First-principles data

formula & system & theory & remark & result \\
\hline
clean molybdenum (110) surface & reaction GaCl3 → GaCl2* + Cl* at a full inhibitor layer of aniline (bound by aniline → C6H6N* + ½ H2; 2.6 per nm²), 1.54 nm² of surface per supercell & rev-vdW-DF2//r2SCAN+rVV10 & not checked against measurements; the inhibitors move aside, over an unknown barrier & final-state energy with products adsorbed, relative to reactants at infinite separation -0.96 eV \\
clean copper (111) surface & reaction Hf(MeCp)2Me(OMe) → C14H19HfO* + H* (by C-H scission; Hf(MeCp)2Me(OMe) = methoxo(methyl)bis(methylcyclopentadienyl)hafnium), 1.48 nm² of surface per supercell & optB88-vdW//r2SCAN+rVV10 & not checked against measurements & ΔE, separated reactants → adsorbed products, annealed surface -0.60 eV \\